Formula	Space group	System	Functional	Surface formation energy [J m⁻²]
Y2O2Se	I4/mmm	(102) surface	r2SCAN+rVV10	1.1